Calculated properties

According to r2SCAN+rVV10, HgInI [P3m1] has a states at Fermi level with spin-orbit coupling of 0.03 per eV per atom.
At the DFT (r2SCAN) level, TiP3TeO12 [R3c, no. 161] shows a states at Fermi level with spin-orbit coupling of 0.09 per eV per atom.
At the r2SCAN+U level, Ni2Fe3SnP6O24 [R3, no. 146] shows a states at Fermi level with spin-orbit coupling of 0.27 per eV per atom.
At the DFT (r2SCAN) level, Ga2Cu2Pt [C2/m, no. 12] shows a states at Fermi level with spin-orbit coupling of 0.26 per eV per atom.
At the DFT (r2SCAN) level, Sn3PdY3 [C2/m, no. 12] shows a states at Fermi level with spin-orbit coupling of 0.45 per eV per atom.
At the r2SCAN+rVV10 level, ThSbSe [P4/nmm, no. 129] shows a states at Fermi level with spin-orbit coupling of 0.43 per eV per atom.
According to DFT (r2SCAN), Al2Pt3Ti3 [P6_3/mcm, no. 193] has a states at Fermi level with spin-orbit coupling of 0.41 per eV per atom and a cohesive energy with spin-orbit coupling of 5.53 eV/atom.
At the DFT (r2SCAN) level, PuBiYO2 [I4mm, no. 107] shows a states at Fermi level with spin-orbit coupling of 0.40 per eV per atom.
According to DFT (r2SCAN), Al2IrMgBa [P4/mmm, no. 123] has a states at Fermi level with spin-orbit coupling of 0.33 per eV per atom.
At the DFT (r2SCAN) level, SnZn5La12 [Immm, no. 71] shows a states at Fermi level with spin-orbit coupling of 1.01 per eV per atom.
According to DFT (r2SCAN), CaScPt2Ga4 [Amm2] has a states at Fermi level with spin-orbit coupling of 0.42 per eV per atom.
At the DFT (r2SCAN) level, BiNiSe [Pmn21] shows a states at Fermi level with spin-orbit coupling of 0.54 per eV per atom.
According to DFT (r2SCAN), ZnIrLa2 [Amm2, no. 38] has a states at Fermi level with spin-orbit coupling of 0.75 per eV per atom and a cohesive energy with spin-orbit coupling of 4.45 eV/atom.
According to DFT (r2SCAN), Rh4Hf3As4 [Pm, no. 6] has a states at Fermi level with spin-orbit coupling of 0.67 per eV per atom.
According to DFT (r2SCAN), Pd7ScSb2 [I4/mmm, no. 139] has a states at Fermi level with spin-orbit coupling of 0.29 per eV per atom.
According to DFT (r2SCAN), SnAl2Sr3Ge [Imm2, no. 44] has a states at Fermi level with spin-orbit coupling of 0.28 per eV per atom.
At the DFT (r2SCAN) level, Pt2Ge3 [R-3c, no. 167] shows a states at Fermi level with spin-orbit coupling of 0.23 per eV per atom.
According to DFT (r2SCAN), CuIrGe4 [I4/mcm, no. 140] has a states at Fermi level with spin-orbit coupling of 0.14 per eV per atom.
At the DFT (r2SCAN) level, Al4CuPt3Ca2 [P-4m2, no. 115] shows a states at Fermi level with spin-orbit coupling of 0.47 per eV per atom and a cohesive energy with spin-orbit coupling of 4.69 eV/atom.
According to r2SCAN+U+rVV10, Mn5LiI12 [C2/m, no. 12] has a states at Fermi level with spin-orbit coupling of 0.42 per eV per atom.
According to DFT (r2SCAN), AlV3Hf2 [R-3m, no. 166] has a states at Fermi level with spin-orbit coupling of 1.01 per eV per atom and a cohesive energy with spin-orbit coupling of 5.06 eV/atom.
At the r2SCAN+rVV10 level, BiAlS [C2/m] shows a states at Fermi level with spin-orbit coupling of 0.09 per eV per atom.
According to r2SCAN+rVV10, Bi8Ag3Ca4 [P-4m2, no. 115] has a states at Fermi level with spin-orbit coupling of 0.60 per eV per atom.
According to DFT (r2SCAN), TaFeNiRh [Pmmm] has a states at Fermi level with spin-orbit coupling of 0.34 per eV per atom and a cohesive energy with spin-orbit coupling of 5.81 eV/atom.